Computed values

Q: What does WC give for SnTl2Se2O8 [R-3m]?
A: The CBM effective mass is 0.52 mₑ.

Task: estimate the MS-PBEl result for HIrSSe [No. 160].
Answer: CBM effective mass 0.49 mₑ

Q: What does PBEsol give for Mg2Cd2S3Se [P3m1]?
A: The CBM effective mass is 0.17 mₑ.

Task: estimate the LDA result for Zn4GeSe5 [I4].
Answer: CBM effective mass 0.22 mₑ